Simulation summary

We ran DFT (r2SCAN) on NaLiUO4 in Pnma and found that its total (electronic + ionic) dielectric constant is 12.
We ran r2SCAN+rVV10 on SrMg2Sb2 in P-3m1 and found that its total (electronic + ionic) dielectric constant is 14.